Computed values

compound & symmetry & case & theory & remark & result \\
\hline
MgCu₂TiO₄ (magnesium copper titanium oxide) & C2/m & (010) surface, 4.6 Å film & DFT-PBE & - & specific surface energy 1.08 J/m^2 \\
Sb2Te3 & R-3m & sheet, 3 layers & DFT-HSE06 & - & conduction band minimum below the vacuum level 4.29 eV \\
intermetallic Fe₃CoPdNi & Amm2 & (010) surface, 5.6 Å film & r2SCAN+rVV10 & - & electronic DOS in a window of about ±0.2 eV centered on the Fermi energy 0.818 states/eV per atom; spin polarization around the Fermi energy -64.03 %; maximum site-projected spin moment 3.288 μ_B \\
Hf3ZrP4I4 & P3m1 & - & PBE+D3(BJ) & - & average ε_∞ 11.60; n_∞ (orientational average) 3.405 \\
3R-molybdenum(IV) selenide & - & freestanding sheet, 4 layers & HSE06@PBE & doubtful & conduction band minimum below the vacuum level 3.84 eV \\
TaFeLaKO₆ & P4mm & neutral missing O atom (V(O)) (site 4 of 4), 30-atom cell & AM05 & not the ground state & electronic DOS in a window of about ±0.4 eV centered on the Fermi energy 0.275 states/eV per atom; spin polarization around the Fermi energy -59.44 %; total spin magnetic moment of the cell 10.79 μ_B; maximum site-projected spin moment 3.534 μ_B \\
orthorhombic zinc monoarsenide & - & (001) surface, 11.5 Å film & BLYP+D3 & - & ionization potential (IP) 4.31 eV \\
cadmium diiodide (CdI₂) & - & freestanding sheet, under +2.25% of biaxial strain in its plane & DFT-r2SCAN & - & ionization potential (IP) 6.74 eV \\
MoNbCN & P3m1 & (112̄0) surface, 5.9 Å film & DFT-PBE & - & specific surface energy 2.26 J/m^2 \\
Ga₅N₂PSb₂ & Cm & - & SevenNet-l3i5 (machine-learned potential) & - & bulk modulus B_0 56 GPa \\
ordered TiS₁.₅Se₀.₅ & P3m1 & neutral missing Se atom (V(Se)), 24-atom cell & optB88-vdW & doubtful & electronic DOS in a window of about ±0.4 eV centered on the Fermi energy 0.428 states/eV per atom \\
intermetallic IrPd & P4/mmm & - & PET-OMat-S (machine-learned potential) & - & volume per atom 14.8 A^3/atom \\